Crystal, System, Functional, Remark, Segregation energy from a substitutional site in bulk CuAl2 (negative if bound) (most stable site) [eV]
Mn replacing Al at the (112)[1-10] STGB in θ-CuAl2, area per solute atom of 0.83 nm², RPBE, not checked against measurements, -0.48